Calculations on the reaction Mo(C6H6)2 → Mo(C6H6)* + C6H6 at a full inhibitor layer of acetylacetone (enol) (bound by Hacac + OH* → C5H7O2* + H2O; 3.6 per nm²) on amorphous Al2O3 with 7.2 OH/nm² (1.11 nm² surface unit cell) with r2SCAN+rVV10 (remark: not checked against measurements; a higher saddle may lie on the way; a structure isn't fully relaxed; from a constrained structure, not a true saddle; one patch of a glass that a learned potential made; the slab has a lower form) yield a transition-state energy (relative to the separated reactants) of 4.05 eV and a shift of the transition-state energy by the inhibitor (inhibited less uninhibited surface, each at its best site) of 3.14 eV.
Calculations on the reaction Hf-O + NH3 → Hf-NH2 + H-O of one molecule with one Hf-O bond in HfO2 glass (lowest identified by screening such bonds) with r2SCAN on r2SCAN+rVV10 geometries (remark: barely checked against measurements; a learned potential made the glass; probably about 0.2 eV too low, to judge by coupled cluster on molecules; the search is unsure in glasses with a metal; the attacked bond doesn't fully break) yield a transition-state energy (relative to the free gas and the empty glass) of 0.39 eV.
Calculations on the reaction [C5H7O2]* + Mo(PhEt)2 → [C5H7O2]Mo(PhEt)* + PhEt (Mo(PhEt)2 = bis(ethylbenzene)molybdenum) at a full inhibitor layer of acetylacetone (enol) (bound by Hacac + NH2* → C5H7O2* + NH3; 3.4 per nm²) on amorphous Si3N4 film surface with NH2 and NH site densities of 4.3 and 4.3 nm⁻², respectively (1.16 nm² surface unit cell) with r2SCAN+rVV10 (remark: not checked against measurements; from a constrained structure, not a true saddle; its edge-sharing tetrahedra may be unusually reactive; one patch of a glass that a learned potential made; the products lie above the transition state; the slab has a lower form) yield a transition-state energy (relative to the separated reactants) of 0.99 eV.
With optB88-vdW//r2SCAN+rVV10, we obtain for the reaction [CH3O3S]* + HfCp(NMe2)3 → NMe2* + [CH3O3S]Hf(C5H5)(NMe2)2 (HfCp(NMe2)3 = (cyclopentadienyl)tris(dimethylamido)hafnium) at a full inhibitor layer of methanesulfonic acid (bound by MeSO3H + OH* → CH3SO3* + H2O; 3.4 per nm²) on amorphous SiO2 with 4.1 OH/nm² (1.45 nm² surface unit cell) (remark: not checked against measurements; an unconfirmed saddle; one patch of a glass that a learned potential made; the slab has a lower form) a transition-state energy (relative to the separated reactants) of 0.30 eV and an activation barrier (from the adsorbed state) of 1.29 eV.
Calculations on the reaction Si-C + HF → Si-F + H-C of one molecule with one Si-C bond in amorphous SiOCN with 11 at.% H (Si40O40N18C10H14 model) (at one 1.84 Å bond picked for a low transition state, with the attacked Si bonded to 2 O, 1 N and 1 C, and the leaving C to 4 Si at angles of 96°, 103° and 119° to the bond) with rev-vdW-DF2 on r2SCAN+rVV10 geometries (remark: barely checked against measurements; the glass is a bond-switching model; other bonds change too; probably about 0.2 eV too low, to judge by coupled cluster on molecules; the highest of 2 saddles; the H passes by way of another atom; a higher saddle may lie on the way) yield a transition-state energy (relative to the free gas and the empty glass) of 0.91 eV and an activation barrier (from the molecule's lowest state beside the bond) of 1.42 eV.
With rev-vdW-DF2//r2SCAN+rVV10, we obtain for the reaction TiCl4 → TiCl3* + Cl* at a full inhibitor layer of aniline (bound by aniline → C6H6N* + ½ H2; 1.9 per nm²) on bare Ru(0001) slab (1.57 nm² surface unit cell) (remark: not checked against measurements) a transition-state energy (relative to the separated reactants) of -2.21 eV, an activation barrier (from the adsorbed state) of 0.05 eV, a shift of the transition-state energy by the inhibitor (inhibited less uninhibited surface, each at its best site) of 0.56 eV and a reaction energy (from the separated reactants to the adsorbed products) of -2.36 eV.
With rev-vdW-DF2//r2SCAN+rVV10, we obtain for the reaction [C2H5O]* + Hf(NMe2)4 → NMe2* + [C2H5O]Hf(NMe2)3 (Hf(NMe2)4 = tetrakis(dimethylamido)hafnium) at a full inhibitor layer of ethanol (bound by EtOH → C2H5O* + ½ H2; 4.7 per nm²) on bare Cu(111) slab (1.48 nm² surface unit cell) (remark: not checked against measurements; from a constrained structure, not a true saddle) a transition-state energy (relative to the separated reactants) of 0.11 eV and an activation barrier (from the adsorbed state) of 0.65 eV.
With PBE0-D3(BJ) on r2SCAN+rVV10 geometries, we obtain for the reaction Si-C + NH3 → Si-NH2 + H-C of one molecule with one Si-C bond in amorphous SiC:H dielectric whose H atomic fraction is 42% (represented by Si40C44H60) (at a representative 1.91 Å Si–C bond, with the attacked Si coordinated by 4 C, and the leaving C by 1 H and 3 Si at 107°, 111° and 115° to that bond) (remark: barely checked against measurements; the glass is a bond-switching model; probably about 0.2 eV too low, to judge by coupled cluster on molecules) a transition-state energy (relative to the free gas and the empty glass) of 3.88 eV and an activation barrier (from the molecule's lowest state beside the bond) of 2.04 eV.